Computed values

Na16Hg3Te8 in R-3m was studied in r²SCAN, where its volumetric mass density equals 4.08 g/cc, its signed distance to the hull of all other phases (positive above) equals 33 meV per atom and its E$_{coh}$ per atom equals 2.34 eV per atom.
Within r²SCAN, Ba6PdCu in P-31c is found to have a volumetric mass density of 4.00 g/cc, a signed distance to the hull of all other phases (positive above) of 36 meV per atom, an E$_{coh}$ per atom of 2.68 eV per atom and a DOS at E$_{F}$ of 0.77 per eV per atom.
Within r²SCAN, a helium interstitial defect (He$_{i}$) in TiHf$_{5}$O$_{12}$ in P1, No. 1 (remark: in a cell of 18 atoms) is found to have a binding energy of a single interstitial He atom of -0.29 eV and a relaxation volume Ω$_{rel}$ of an interstitial helium atom of 3.3 Å³.
Lu2O2(CN2) in P-3m1 was studied in r²SCAN, where its G-modulus equals 29 GPa and its tensile modulus equals 83 GPa.
Within r2SCAN, with the LDA for the positron, CuAgF$_{3}$ in Pnma, No. 62 is found to have a bulk positron lifetime of 145 ps.
Within GGA-PBEsol, Cu$_{3}$La$_{2}$Ba$_{10}$O$_{6}$N$_{6}$ in Immm, No. 71 is found to have a compression modulus of 75 GPa.
Within r²SCAN, Al$_{2}$Pt$_{2}$Ir$_{3}$Zr$_{2}$RbAs$_{2}$ in P$\bar{3}$m1, No. 164 is found to have a magnetic moment per atom of 0.00 μB/atom.
ZnPt$_{2}$Hf in Fm$\bar{3}$m, No. 225 was studied in r²SCAN, where its volumetric mass density equals 16.15 g/cc, its signed distance to the hull of all other phases (positive above) equals 67 meV per atom, its E$_{coh}$ per atom equals 5.72 eV per atom and its DOS at E$_{F}$ equals 0.43 per eV per atom.
MoNbTi in P3m1, No. 156 was studied in GGA-PBEsol, where its magnetic moment per atom equals 0.00 μB/atom.
Within HSE, SmSeO$_{5}$H in P$\bar{1}$, No. 2 (remark: 4f levels left out) is found to have a theoretical energy band gap of 5.53 eV.
MoSn$_{7}$Cs$_{8}$I$_{8}$O$_{48}$ in C2, No. 5 was studied in r²SCAN, where its volumetric mass density equals 4.68 g/cc, its signed distance to the hull of all other phases (positive above) equals 50 meV per atom and its E$_{coh}$ per atom equals 3.69 eV per atom.
a Pb$_{2}$Cs$_{2}$O$_{3}$(100) slab in Pnma, No. 62 was studied in r²SCAN, where its ionisation energy I at the semilocal level equals 3.46 eV and its χ (semilocal DFT) equals 0.67 eV.
ScGaTe3 in Cmc21 was studied in r²SCAN, where its compression modulus equals 20 GPa.
Li$_{17}$N$_{6}$H in P31m, No. 157 was studied in HSE, where its theoretical smallest direct band-gap energy E$_{g}$,dir equals 2.65 eV, its volumetric mass density equals 1.66 g/cc and its signed distance to the hull of all other phases (positive above) equals 13 meV per atom.
Within r2SCAN+rVV10, Tl$_{3}$PS$_{4}$ in Pnma, No. 62 is found to have a compression modulus of 23 GPa.
NaNbB2O6 in Cmc21 was studied in r²SCAN, where its volumetric mass density equals 2.33 g/cc, its signed distance to the hull of all other phases (positive above) equals 57 meV per atom and its E$_{coh}$ per atom equals 6.31 eV per atom.
Within GGA-PBEsol, W$_{5}$As$_{4}$ in I4/m, No. 87 is found to have a G-modulus of 98 GPa and a tensile modulus of 251 GPa.
The (0001) surface of MgAg6Al2 in P-3m1 was studied in r²SCAN, where its electron work function equals 4.42 eV.
Within HSE06 without dispersion (on r2SCAN+D4's structures), CdP2O6N2H6 in P-3 (scheme: MBD-FI, parts: layers) is found to have an exfoliation energy (HSE06, no vdW correction) of 88.5 meV Å⁻².
Within r²SCAN, NbHfC$_{2}$ in P6$_{3}$/mmc, No. 194 is found to have a G-modulus of 130 GPa and a tensile modulus of 336 GPa.
Sc$_{2}$Lu$_{2}$C$_{3}$ in I2$_{1}$3, No. 199 was studied in r2SCAN+rVV10, where its formation energy per atom equals -0.59 eV per atom.
SnCa$_{7}$Ge$_{12}$O$_{32}$ in Cm, No. 8 (gap: HSE06, wavelength: 589, thickness: 500) was studied in r²SCAN, where its theoretical Kane energy at the minimum direct band gap equals 0.01 eV.
W$_{13}$Ta$_{3}$Rb$_{3}$S$_{32}$ in P$\bar{6}$, No. 174 was studied in r2SCAN+rVV10, where its mean atomic volume equals 24.0 Å³/atom.
Within r2SCAN+rVV10, Sc$_{4}$Si$_{3}$Te in Cmcm, No. 63 is found to have a compression modulus of 74 GPa.
Ru$_{4}$Ag$_{4}$O$_{13}$ in F$\bar{4}$3m, No. 216 was studied in r²SCAN, where its volumetric mass density equals 6.71 g/cc, its signed distance to the hull of all other phases (positive above) equals 62 meV per atom, its E$_{coh}$ per atom equals 4.21 eV per atom and its DOS at E$_{F}$ equals 0.21 per eV per atom.
Sm5Ag2Sb in I4/mcm was studied in r2SCAN+rVV10 (remark: 4f moments left out), where its magnetic moment per atom equals 0.00 μB/atom.
The (31-1) surface of Sc2Ir3Al9 in C2/c was studied in r²SCAN, where its electron work function equals 3.71 eV.
An isolated O impurity in Ta$_{2}$Sc$_{4}$C$_{5}$ in C2/m, No. 12 was studied in r²SCAN, where its heat of solution of oxygen on the carbon sublattice equals -6.42 eV, its C-site substitutional solution enthalpy of O at solute saturation equals 0.33 eV and its O_C defect relaxation volume ΔV$_{rel}$ equals -4.2 Å³.
MoCd7As16 in I222 was studied in HSE, where its theoretical energy band gap equals 0.57 eV.
a GeAs$_{2}$Se(001) slab in Pmc2$_{1}$, No. 26 was studied in r2SCAN+rVV10, where its surface formation energy equals 0.23 J/m².
Within r²SCAN, PbBaSe$_{2}$ in Fd$\bar{3}$m, No. 227 is found to have a G-modulus of 24 GPa and a tensile modulus of 61 GPa.
Ir$_{2}$Nd$_{2}$BaH$_{12}$Te in C2/m, No. 12 was studied in r²SCAN (remark: 4f moments left out), where its magnetic moment per atom equals 0.00 μB/atom.